When titanium tungsten oxide (TiWO4) [C2/m] (with the lattice vectors of TiVO4) is calculated with DFT (r2SCAN), the average nearest-neighbour interatomic distance is 1.843 angstrom and the mean radius of the first coordination shell around the tungsten site is 1.750 angstrom. We ran r2SCAN+D3(BJ) on C4N5S3 [P-1] (+2% axial strain along [010] at fixed cross-section) and found that its average nearest-neighbour interatomic distance is 1.428 angstrom, its minimum distance from S to its nearest neighbors is 1.619 angstrom and its longest S bond length in the first coordination shell is 1.728 angstrom.